Computed values

- Cs2MgCdAsP (space group I2_12_12_1): PET-MAD-S 1.6 (machine-learned potential) Hill shear modulus 16.75 GPa, E_VRH 39.94 GPa, highest Gamma-point phonon wavenumber of the calculated cell 275.3 cm⁻¹, alloy formation enthalpy from the P-4m2 parent compounds Cs2MgCdP2 and Cs2MgCdAs2 1.168 meV atom⁻¹, ν (Hill average) 0.192, polycrystalline longitudinal elastic wave velocity v_l 3.074 km s⁻¹
- GaAlNP (space group Pmc2_1): PBEsol Hill shear modulus 65.93 GPa, E_VRH 167.8 GPa, ν (Hill average) 0.273, empirically predicted hardness H_V 9.955 GPa, polycrystalline longitudinal elastic wave velocity v_l 7.343 km s⁻¹, aggregate shear-wave velocity V_S 4.106 km s⁻¹
- IrCuAl6 (space group P4/mmm): PET-MAD-S 1.6 (machine-learned potential) Hill shear modulus 58.26 GPa, E_VRH 151.6 GPa, elastic stiffness constant C11 207.5 GPa, elastic stiffness constant C12 94.00 GPa, elastic stiffness constant C13 85.46 GPa, elastic stiffness constant C33 196.1 GPa
- Mn2CoGa (space group P4mm): MACE-MPA-0 (machine-learned potential) Hill shear modulus 75.82 GPa, E_VRH 183.7 GPa, elastic stiffness constant C11 155.9 GPa, elastic stiffness constant C12 66.94 GPa, elastic stiffness constant C13 88.05 GPa, elastic stiffness constant C33 158.6 GPa